Simulation summary

formula  symmetry  system  method  remark  calculated band gap [eV]
ordered In0.5Ga0.5Te  I222, no. 23  -  DFT-PBE  doubtful: the gap is so narrow that the bands may be crossed or inverted  0.13
sodium selenite (Na2SeO3)  P321, no. 150  ε_biax = +2.25% in the (0001) plane, all other strains zero  DFT (LDA)  -  3.90
Zn4Se3Te  Pmm2  -  PBEsol+D3(BJ)  -  0.91
AgAlSeTe  Cc  -  rSCAN  -  1.48
ordered Zr0.5Ti0.5Si  Pmn21, no. 31  under uniaxial strain of +3% in the [100] direction, other dimensions fixed  DFT (LDA)  -  0.00
CoNi2Cu3Sn2  Pm, no. 6  +1.5% strain applied along the [100] axis  PW91  -  0.00
ordered Ge0.75Si0.25  P-4m2, no. 115  -  DFT-HSE06  -  0.93
InVTe3  P3m1, no. 156  +2% (0001) biaxial strain  PBE+D3(BJ)  -  0.00
GaBP2  P-4m2, no. 115  -  HSE03  -  0.84
Ni5AuSn2  Amm2  -  DFT-r2SCAN  -  0.00
BaPbZr2O6  Pmm2, no. 25  -1.5% (100) biaxial strain  DFT-PBEsol  -  3.32
Tl3CeF6  Fm-3m, no. 225  -  DFT-r2SCAN  -  0.00